At the r²SCAN+rVV10 level, an α-In2Se3-type monolayer of In2Se3 (at -2% biaxial strain, relaxed from a polar start, fourfold metal below and sixfold above) (remark: not checked against measurements; another form is lower than the polar one) shows a shortest indium–selenium distance for 4-coordinate indium of 2.51 angstrom, a maximum In-Se distance for In with 4 neighbors of 2.62 angstrom, a shortest indium–selenium distance for 6-coordinate indium of 2.65 angstrom and a maximum In-Se distance for In with 6 neighbors of 2.85 angstrom.